Computed values

* La2YIn3S6 (space group C2/m): DFT-HSE06 calculated bandgap energy 1.91 eV
* C4H4As8 (space group P2_1/c), P = 6 GPa: HSE06+D3(BJ) calculated bandgap energy 0.00 eV
* YSc2Au3 (space group P4/mmm): DFT-PBEsol calculated bandgap energy 0.00 eV
* In2SnO (space group P6_3/mmc): DFT-HSE06 calculated bandgap energy 0.00 eV
* rhombohedral NaN3: DFT-HSE06 calculated bandgap energy 5.32 eV
* Ba8Te3SeH8 (space group C2/m): DFT-HSE06 calculated bandgap energy 2.46 eV
* NpSi2 (space group C2/c), +2% biaxial strain in the (010) plane: DFT-PBEsol calculated bandgap energy 0.00 eV
* C14H10N4O4 (space group P-1), at 1 GPa: HSE06+D3 calculated bandgap energy 4.21 eV
* CsLiZrF6 (space group P312): DSH calculated bandgap energy 13.06 eV
* Mg2GeO4 (space group P-3m1): DFT-HSE06 calculated bandgap energy 5.32 eV [measured: Mg2GeO4 (spinel, Fd-3m): optical gap 5.1 eV (film, spectroscopic ellipsometry)]
* ordered GeSe0.5Te0.5 (space group P2_1/m), under +1.12% shear between [100] and [010]: GW (G₀W₀@PBE) (remark: doubtful: the step to a band edge, which was taken from another method's bands, may not hold here) calculated bandgap energy 0.39 eV
* RuAgCu2 (space group P2/m), +3.6% biaxial strain in the (001) plane, other dimensions held: DFT-PBEsol calculated bandgap energy 0.00 eV
* B2Al5P7 (space group R3m), P = 2 GPa: optPBE-vdW calculated bandgap energy 1.17 eV
* Ca2SnGeO6 (space group I4/m), in the unit cell of Ca2TiGeO6: evGW@r²SCAN calculated bandgap energy 6.04 eV
* Al7N5P2 (space group I-4m2): DFT-HSE06 calculated bandgap energy 0.00 eV
* RuNi2Ga (space group P4/mmm), in the unit cell of FeNi2Ga: DFT-HSE06 calculated bandgap energy 0.00 eV
* MgGeP2 (space group Cm): r²SCAN0 calculated bandgap energy 0.49 eV [measured: MgGeP2 (sphalerite, F-43m): band gap 2.0 eV]
* Sn3SSe3Te2 (space group P3m1), ordering with P3m1 symmetry, 0% of pairs unlike: rev-vdW-DF2 calculated bandgap energy 0.00 eV
* La2Sb2O4I3Br (space group I4mm): DSH calculated bandgap energy 2.29 eV
* CuTl5 (space group P4/mmm), in the unit cell of CuIn5: BEEF-vdW calculated bandgap energy 0.00 eV
* CrSi2-type WAl2, P = 4 GPa: SG4 calculated bandgap energy 0.00 eV
* BaAgCl6 (space group C2/m): DFT-HSE06 calculated bandgap energy 0.00 eV
* MgHg4SeTe4 (space group Imm2): DFT-HSE06 calculated bandgap energy 0.38 eV
* 36H-SiC: HISS calculated bandgap energy 3.26 eV [measured: SiC (4H, P63mc): band gap 3.28 eV (p-type)]